Calculations on hole carriers in GaVO4 (gallium vanadate) (Cmcm, No. 63) with r²SCAN with spin–orbit coupling yield a Seebeck coefficient S at T = 300 K and doping concentration 1e+18 cm⁻³ of 583 uV/K, a Seebeck coefficient S at T = 300 K and doping concentration 1e+19 cm⁻³ of 386 uV/K, a Seebeck coefficient S at T = 300 K and doping concentration 1e+20 cm⁻³ of 198 uV/K and a Seebeck coefficient S at T = 300 K and doping concentration 1e+21 cm⁻³ of 75 uV/K.
With r²SCAN with spin–orbit coupling, we obtain for hole carriers in GeSi2S6 (C2/c, No. 15) a Seebeck coefficient S at T = 300 K and doping concentration 1e+18 cm⁻³ of 537 uV/K, a Seebeck coefficient S at T = 300 K and doping concentration 1e+19 cm⁻³ of 340 uV/K, a Seebeck coefficient S at T = 300 K and doping concentration 1e+20 cm⁻³ of 161 uV/K and a Seebeck coefficient S at T = 300 K and doping concentration 1e+21 cm⁻³ of 49 uV/K.
With HSE06 with spin–orbit coupling, we obtain for electrons as charge carriers in ZnPSeS2 (C2/m, No. 12) a Seebeck coefficient S at T = 300 K and doping concentration 1e+18 cm⁻³ of -334 uV/K, a Seebeck coefficient S at T = 300 K and doping concentration 1e+19 cm⁻³ of -153 uV/K, a Seebeck coefficient S at T = 300 K and doping concentration 1e+20 cm⁻³ of -58 uV/K and a Seebeck coefficient S at T = 300 K and doping concentration 1e+21 cm⁻³ of -53 uV/K.
Calculations on hole carriers in gamma-lithium beryllium silicate with HSE06 with spin–orbit coupling yield a Seebeck coefficient S at T = 300 K and doping concentration 1e+18 cm⁻³ of 611 uV/K, a Seebeck coefficient S at T = 300 K and doping concentration 1e+19 cm⁻³ of 414 uV/K, a Seebeck coefficient S at T = 300 K and doping concentration 1e+20 cm⁻³ of 226 uV/K and a Seebeck coefficient S at T = 300 K and doping concentration 1e+21 cm⁻³ of 111 uV/K.
With HSE06 with spin–orbit coupling, we obtain for holes in SrBi2F8 (C2/m) a Seebeck coefficient S at T = 300 K and doping concentration 1e+18 cm⁻³ of 627 uV/K, a Seebeck coefficient S at T = 300 K and doping concentration 1e+19 cm⁻³ of 429 uV/K, a Seebeck coefficient S at T = 300 K and doping concentration 1e+20 cm⁻³ of 237 uV/K and a Seebeck coefficient S at T = 300 K and doping concentration 1e+21 cm⁻³ of 80 uV/K.
Calculations on electrons in Ba3Ga2N4 (Pnna) with HSE06 with spin–orbit coupling yield a Seebeck coefficient S at T = 300 K and doping concentration 1e+18 cm⁻³ of -370 uV/K, a Seebeck coefficient S at T = 300 K and doping concentration 1e+19 cm⁻³ of -183 uV/K and a Seebeck coefficient S at T = 300 K and doping concentration 1e+20 cm⁻³ of -56 uV/K.
Calculations on electrons in ZrCoBi (F-43m) with HSE06 with spin–orbit coupling yield a Seebeck coefficient S at T = 300 K and doping concentration 1e+18 cm⁻³ of -640 uV/K, a Seebeck coefficient S at T = 300 K and doping concentration 1e+19 cm⁻³ of -442 uV/K, a Seebeck coefficient S at T = 300 K and doping concentration 1e+20 cm⁻³ of -246 uV/K and a Seebeck coefficient S at T = 300 K and doping concentration 1e+21 cm⁻³ of -81 uV/K.
Calculations on holes in Mg2InSbO6 (R3) with HSE06 with spin–orbit coupling yield a Seebeck coefficient S at T = 300 K and doping concentration 1e+18 cm⁻³ of 800 uV/K, a Seebeck coefficient S at T = 300 K and doping concentration 1e+19 cm⁻³ of 601 uV/K, a Seebeck coefficient S at T = 300 K and doping concentration 1e+20 cm⁻³ of 403 uV/K and a Seebeck coefficient S at T = 300 K and doping concentration 1e+21 cm⁻³ of 207 uV/K.
Calculations on holes in Sb3SeS3 (P-1) with r²SCAN with spin–orbit coupling (remark: The undoped crystal's own electrons and holes change the coefficient by 10 μV/K or more up to 10²¹ per cm³ at 300 K, up to 10²¹ at 600 K and up to 10²¹ at 900 K, and the second set's often at heavier doping and lower temperature too. Those values, of which some even have their sign reversed, hang on the overlap, and on giving electrons and holes the same relaxation time. r2SCAN can close a real gap. HSE06 gives these bands no gap) yield a Seebeck coefficient S at T = 300 K and doping concentration 1e+18 cm⁻³ of -1 uV/K, a Seebeck coefficient S at T = 300 K and doping concentration 1e+19 cm⁻³ of -1 uV/K, a Seebeck coefficient S at T = 300 K and doping concentration 1e+20 cm⁻³ of -1 uV/K and a Seebeck coefficient S at T = 300 K and doping concentration 1e+21 cm⁻³ of -5 uV/K.
Calculations on electrons as charge carriers in hexagonal molybdenum disilicide with HSE06 with spin–orbit coupling yield a Seebeck coefficient S at T = 300 K and doping concentration 1e+18 cm⁻³ of -481 uV/K, a Seebeck coefficient S at T = 300 K and doping concentration 1e+19 cm⁻³ of -286 uV/K, a Seebeck coefficient S at T = 300 K and doping concentration 1e+20 cm⁻³ of -114 uV/K and a Seebeck coefficient S at T = 300 K and doping concentration 1e+21 cm⁻³ of -33 uV/K.
With r²SCAN with spin–orbit coupling, we obtain for electrons as charge carriers in Sc2SnTe4 (C2/m, No. 12) (remark: The undoped crystal's own electrons and holes change the coefficient by 10 μV/K or more up to 10¹⁹ per cm³ at 300 K, up to 10²⁰ at 600 K and up to 10²⁰ at 900 K, and the second set's often at heavier doping and lower temperature too. Those values hang on the gap, and on giving electrons and holes the same relaxation time. r2SCAN usually makes a gap too narrow. HSE06 gives these bands a gap of 0.27 eV) a Seebeck coefficient S at T = 300 K and doping concentration 1e+18 cm⁻³ of -90 uV/K, a Seebeck coefficient S at T = 300 K and doping concentration 1e+19 cm⁻³ of -166 uV/K, a Seebeck coefficient S at T = 300 K and doping concentration 1e+20 cm⁻³ of -128 uV/K and a Seebeck coefficient S at T = 300 K and doping concentration 1e+21 cm⁻³ of -36 uV/K.
With r²SCAN with spin–orbit coupling, we obtain for electrons as charge carriers in BaTeF6 (Fdd2, No. 43) (remark: The electrons are so heavy that they may hop rather than move in bands, which the calculation assumes) a Seebeck coefficient S at T = 300 K and doping concentration 1e+18 cm⁻³ of -658 uV/K, a Seebeck coefficient S at T = 300 K and doping concentration 1e+19 cm⁻³ of -459 uV/K, a Seebeck coefficient S at T = 300 K and doping concentration 1e+20 cm⁻³ of -264 uV/K and a Seebeck coefficient S at T = 300 K and doping concentration 1e+21 cm⁻³ of -86 uV/K.
With HSE06 with spin–orbit coupling, we obtain for holes in AgCuZnSnTe4 (I-4) a Seebeck coefficient S at T = 300 K and doping concentration 1e+18 cm⁻³ of 414 uV/K, a Seebeck coefficient S at T = 300 K and doping concentration 1e+19 cm⁻³ of 232 uV/K, a Seebeck coefficient S at T = 300 K and doping concentration 1e+20 cm⁻³ of 85 uV/K and a Seebeck coefficient S at T = 300 K and doping concentration 1e+21 cm⁻³ of 28 uV/K.
Calculations on holes in AgCuIn2Sn2S8 (Imm2) with r²SCAN with spin–orbit coupling (remark: The undoped crystal's own electrons and holes change the coefficient by 10 μV/K or more up to 10¹⁸ per cm³ at 600 K and up to 10¹⁹ at 900 K, and the second set's often at heavier doping and lower temperature too. Those values, of which some even have their sign reversed, hang on the gap, and on giving electrons and holes the same relaxation time. r2SCAN usually makes a gap too narrow. HSE06 gives these bands a gap of 1.38 eV) yield a Seebeck coefficient S at T = 300 K and doping concentration 1e+18 cm⁻³ of 730 uV/K, a Seebeck coefficient S at T = 300 K and doping concentration 1e+19 cm⁻³ of 532 uV/K, a Seebeck coefficient S at T = 300 K and doping concentration 1e+20 cm⁻³ of 334 uV/K and a Seebeck coefficient S at T = 300 K and doping concentration 1e+21 cm⁻³ of 140 uV/K.
Calculations on electrons as charge carriers in HgBeS2 (Pna2_1, No. 33) with r²SCAN with spin–orbit coupling yield a Seebeck coefficient S at T = 300 K and doping concentration 1e+18 cm⁻³ of -322 uV/K, a Seebeck coefficient S at T = 300 K and doping concentration 1e+19 cm⁻³ of -143 uV/K and a Seebeck coefficient S at T = 300 K and doping concentration 1e+20 cm⁻³ of -41 uV/K.
With HSE06 with spin–orbit coupling, we obtain for holes in PdSe2 (C2/c) a Seebeck coefficient S at T = 300 K and doping concentration 1e+18 cm⁻³ of 641 uV/K, a Seebeck coefficient S at T = 300 K and doping concentration 1e+19 cm⁻³ of 443 uV/K, a Seebeck coefficient S at T = 300 K and doping concentration 1e+20 cm⁻³ of 251 uV/K and a Seebeck coefficient S at T = 300 K and doping concentration 1e+21 cm⁻³ of 93 uV/K.
With r²SCAN with spin–orbit coupling, we obtain for hole carriers in Ga7S10 (R32, No. 155) (remark: The holes are so heavy that they may hop rather than move in bands, which the calculation assumes) a Seebeck coefficient S at T = 300 K and doping concentration 1e+18 cm⁻³ of 715 uV/K, a Seebeck coefficient S at T = 300 K and doping concentration 1e+19 cm⁻³ of 516 uV/K, a Seebeck coefficient S at T = 300 K and doping concentration 1e+20 cm⁻³ of 316 uV/K and a Seebeck coefficient S at T = 300 K and doping concentration 1e+21 cm⁻³ of 104 uV/K.
Calculations on electrons as charge carriers in Y3CuGeS7 (P6_3, No. 173) with HSE06 with spin–orbit coupling yield a Seebeck coefficient S at T = 300 K and doping concentration 1e+18 cm⁻³ of -543 uV/K, a Seebeck coefficient S at T = 300 K and doping concentration 1e+19 cm⁻³ of -348 uV/K, a Seebeck coefficient S at T = 300 K and doping concentration 1e+20 cm⁻³ of -182 uV/K and a Seebeck coefficient S at T = 300 K and doping concentration 1e+21 cm⁻³ of -79 uV/K.
Calculations on holes in Sr2MgTeO6 (C2/m) with HSE06 with spin–orbit coupling yield a Seebeck coefficient S at T = 300 K and doping concentration 1e+18 cm⁻³ of 708 uV/K, a Seebeck coefficient S at T = 300 K and doping concentration 1e+19 cm⁻³ of 510 uV/K, a Seebeck coefficient S at T = 300 K and doping concentration 1e+20 cm⁻³ of 314 uV/K and a Seebeck coefficient S at T = 300 K and doping concentration 1e+21 cm⁻³ of 135 uV/K.
With HSE06 with spin–orbit coupling, we obtain for electrons in Ba2ZrTiS6 (R-3m) a Seebeck coefficient S at T = 300 K and doping concentration 1e+18 cm⁻³ of -336 uV/K, a Seebeck coefficient S at T = 300 K and doping concentration 1e+19 cm⁻³ of -156 uV/K and a Seebeck coefficient S at T = 300 K and doping concentration 1e+20 cm⁻³ of -50 uV/K.
Calculations on holes in Ag3WO3F3 (R3) with r²SCAN with spin–orbit coupling yield a Seebeck coefficient S at T = 300 K and doping concentration 1e+18 cm⁻³ of 719 uV/K, a Seebeck coefficient S at T = 300 K and doping concentration 1e+19 cm⁻³ of 521 uV/K, a Seebeck coefficient S at T = 300 K and doping concentration 1e+20 cm⁻³ of 323 uV/K and a Seebeck coefficient S at T = 300 K and doping concentration 1e+21 cm⁻³ of 139 uV/K.
Calculations on hole carriers in Cu2GaAlSe2S2 (C2, No. 5) with r²SCAN with spin–orbit coupling yield a Seebeck coefficient S at T = 300 K and doping concentration 1e+18 cm⁻³ of 547 uV/K, a Seebeck coefficient S at T = 300 K and doping concentration 1e+19 cm⁻³ of 355 uV/K, a Seebeck coefficient S at T = 300 K and doping concentration 1e+20 cm⁻³ of 192 uV/K and a Seebeck coefficient S at T = 300 K and doping concentration 1e+21 cm⁻³ of 88 uV/K.
Calculations on electrons as charge carriers in CaAgGaF6 (P-31c, No. 163) with HSE06 with spin–orbit coupling yield a Seebeck coefficient S at T = 300 K and doping concentration 1e+18 cm⁻³ of -416 uV/K, a Seebeck coefficient S at T = 300 K and doping concentration 1e+19 cm⁻³ of -223 uV/K and a Seebeck coefficient S at T = 300 K and doping concentration 1e+20 cm⁻³ of -71 uV/K.
Calculations on electrons in Sr3Ga3Ge2NbO14 (P321) with r²SCAN with spin–orbit coupling yield a Seebeck coefficient S at T = 300 K and doping concentration 1e+18 cm⁻³ of -502 uV/K, a Seebeck coefficient S at T = 300 K and doping concentration 1e+19 cm⁻³ of -308 uV/K, a Seebeck coefficient S at T = 300 K and doping concentration 1e+20 cm⁻³ of -145 uV/K and a Seebeck coefficient S at T = 300 K and doping concentration 1e+21 cm⁻³ of -53 uV/K.
With r²SCAN with spin–orbit coupling, we obtain for hole carriers in Ba3SiO5 (tribarium silicate) (I4/mcm, No. 140) a Seebeck coefficient S at T = 300 K and doping concentration 1e+18 cm⁻³ of 719 uV/K, a Seebeck coefficient S at T = 300 K and doping concentration 1e+19 cm⁻³ of 521 uV/K, a Seebeck coefficient S at T = 300 K and doping concentration 1e+20 cm⁻³ of 328 uV/K and a Seebeck coefficient S at T = 300 K and doping concentration 1e+21 cm⁻³ of 153 uV/K.
Calculations on electrons as charge carriers in MgCd2Te3 (Cc, No. 9) with r²SCAN with spin–orbit coupling yield a Seebeck coefficient S at T = 300 K and doping concentration 1e+18 cm⁻³ of -244 uV/K, a Seebeck coefficient S at T = 300 K and doping concentration 1e+19 cm⁻³ of -88 uV/K and a Seebeck coefficient S at T = 300 K and doping concentration 1e+20 cm⁻³ of -24 uV/K.
Calculations on electrons as charge carriers in Rh2MoO6 (P4_2/mnm, No. 136) with r²SCAN with spin–orbit coupling (remark: The undoped crystal's own electrons and holes change the coefficient by 10 μV/K or more up to 10²¹ per cm³ at 300 K, up to 10²¹ at 600 K and up to 10²¹ at 900 K, and the second set's often at heavier doping and lower temperature too. Those values, of which some even have their sign reversed, hang on the overlap, and on giving electrons and holes the same relaxation time. r2SCAN can close a real gap. HSE06 gives these bands a gap of 0.63 eV) yield a Seebeck coefficient S at T = 300 K and doping concentration 1e+18 cm⁻³ of 29 uV/K, a Seebeck coefficient S at T = 300 K and doping concentration 1e+19 cm⁻³ of 28 uV/K, a Seebeck coefficient S at T = 300 K and doping concentration 1e+20 cm⁻³ of 26 uV/K and a Seebeck coefficient S at T = 300 K and doping concentration 1e+21 cm⁻³ of -21 uV/K.
With r²SCAN with spin–orbit coupling, we obtain for electrons in alpha-CaAlF5 (C2/c) a Seebeck coefficient S at T = 300 K and doping concentration 1e+18 cm⁻³ of -422 uV/K, a Seebeck coefficient S at T = 300 K and doping concentration 1e+19 cm⁻³ of -230 uV/K and a Seebeck coefficient S at T = 300 K and doping concentration 1e+20 cm⁻³ of -78 uV/K.
With HSE06 with spin–orbit coupling, we obtain for hole carriers in Li2TeO4 (lithium tellurate) (P4_122, No. 91) (remark: The holes are so heavy that they may hop rather than move in bands, which the calculation assumes) a Seebeck coefficient S at T = 300 K and doping concentration 1e+18 cm⁻³ of 762 uV/K, a Seebeck coefficient S at T = 300 K and doping concentration 1e+19 cm⁻³ of 563 uV/K, a Seebeck coefficient S at T = 300 K and doping concentration 1e+20 cm⁻³ of 366 uV/K and a Seebeck coefficient S at T = 300 K and doping concentration 1e+21 cm⁻³ of 176 uV/K.
Calculations on electrons in CaO2 (Pna21) with HSE06 with spin–orbit coupling yield a Seebeck coefficient S at T = 300 K and doping concentration 1e+18 cm⁻³ of -734 uV/K, a Seebeck coefficient S at T = 300 K and doping concentration 1e+19 cm⁻³ of -536 uV/K, a Seebeck coefficient S at T = 300 K and doping concentration 1e+20 cm⁻³ of -340 uV/K and a Seebeck coefficient S at T = 300 K and doping concentration 1e+21 cm⁻³ of -162 uV/K.
Calculations on electrons in YbMgNiH4 (P213) with r²SCAN with spin–orbit coupling (remark: The undoped crystal's own electrons and holes change the coefficient by 10 μV/K or more up to 10¹⁸ per cm³ at 300 K, up to 10²⁰ at 600 K and up to 10²¹ at 900 K, and the second set's often at heavier doping and lower temperature too. Those values hang on the gap, and on giving electrons and holes the same relaxation time. r2SCAN usually makes a gap too narrow. HSE06 gives these bands a gap of 1.86 eV) yield a Seebeck coefficient S at T = 300 K and doping concentration 1e+18 cm⁻³ of -654 uV/K, a Seebeck coefficient S at T = 300 K and doping concentration 1e+19 cm⁻³ of -521 uV/K, a Seebeck coefficient S at T = 300 K and doping concentration 1e+20 cm⁻³ of -326 uV/K and a Seebeck coefficient S at T = 300 K and doping concentration 1e+21 cm⁻³ of -138 uV/K.
Calculations on hole carriers in GeO (germanium monoxide) (Pmn2_1, No. 31) with HSE06 with spin–orbit coupling yield a Seebeck coefficient S at T = 300 K and doping concentration 1e+18 cm⁻³ of 464 uV/K, a Seebeck coefficient S at T = 300 K and doping concentration 1e+19 cm⁻³ of 270 uV/K, a Seebeck coefficient S at T = 300 K and doping concentration 1e+20 cm⁻³ of 104 uV/K and a Seebeck coefficient S at T = 300 K and doping concentration 1e+21 cm⁻³ of 28 uV/K.